{"compound": "Nb5Si3", "space_group": "Fmmm, orthorhombic", "system": "In substitutional on Si (site 3 of 3), substitution level 1/12", "method": "r2SCAN", "unit cell dimension a [Å]": 9.373, "cell parameter along the b axis [Å]": 9.392, "lattice constant c [Å]": 11.93, "average bond length at the dopant site (9 nearest neighbors) [Å]": 2.709, "volume change per atom [%]": 1.871}
{"compound": "Ta5Pd", "space_group": "Cmmm, orthorhombic", "system": "(010) facet, 6.7 Å slab", "method": "EAM (force field)", "specific surface energy [J/m2]": 2.2}
{"compound": "K4FeOsRu2O12", "space_group": "R3m, rhombohedral", "method": "r2SCAN", "ρ [g/cm3]": 5.548, "average distance from each atom to its closest neighbor [Å]": 2.066, "unit cell dimension a [Å]": 5.519, "lattice constant c [Å]": 27.12, "avg. distance from Fe to its 6 NNs [Å]": 2.024, "avg. distance from Os to its 6 NNs [Å]": 1.896}
{"compound": "V14MoIr", "space_group": "P4/mmm", "system": "neutral V vacancy (site 3 of 5), 32-atom cell", "method": "r2SCAN", "average outward movement of the atoms coordinating the defect site [Å]": -0.069, "greatest distance moved by any host atom [Å]": 0.073}
{"compound": "rutile SnO2", "space_group": "P4_2/mnm, tetragonal", "system": "Mo substitutional on Sn, substitution level 1/8", "method": "rSCAN", "remark": "doubtful: it includes the strain energy of another functional's geometry", "substitution energy [eV]": 0.0}
{"compound": "ZrAu3", "space_group": "Pmmn, orthorhombic", "system": "(100) facet, 12.0 Å slab", "method": "mBEEF", "work function φ [eV]": 4.8}
{"compound": "HfNb2Zr3GeSi2", "space_group": "Amm2, orthorhombic", "method": "PET-MAD-S 1.6 (machine-learned potential)", "bulk modulus [GPa]": 130}
{"compound": "HfZrTi2Si8", "space_group": "Pm", "system": "W substituting for Ti (site 1 of 2), 1 in 4", "method": "r2SCAN", "mean density of states in a window of roughly ±0.4 eV centred on E_F [states/eV per atom]": 0.346}
{"compound": "L12 TaRh3", "space_group": "Pm-3m", "system": "(111) surface, 4.4 Å film", "method": "HSE06", "work function φ [eV]": 4.8}
{"compound": "BaAgF6", "space_group": "C2/m, monoclinic", "system": "(010) facet, 3.8 Å slab", "method": "SevenNet-0 (machine-learned potential)", "remark": "doubtful", "specific surface energy [J/m2]": 0.2}
{"compound": "Ga2Al2PSb2As", "space_group": "Pmm2, orthorhombic", "method": "r2SCAN", "directional harmonic mean hole mass ⟨1/m_h*⟩⁻¹ [m₀]": 0.168, "modulus of rigidity (Hill average) [GPa]": 40.15, "isotropic Young's modulus in the Voigt–Reuss–Hill (VRH) scheme [GPa]": 100.1, "ΔH_mix relative to Ga2Al2PAs3 (Pmm2) and Ga2Al2PSb3 (Pmm2) [meV atom⁻¹]": 29.66, "isotropic Poisson ratio (VRH)": 0.246, "empirical-model Hv [GPa]": 6.062}
{"compound": "BaSr2Zn", "system": "thin (110)-oriented layer, ~8 Å thick, indexed on the ordered crystal's axes, outermost Ba replaced by Ca", "method": "HSE12s+SOC", "calculated band gap E_g [eV]": 0.0}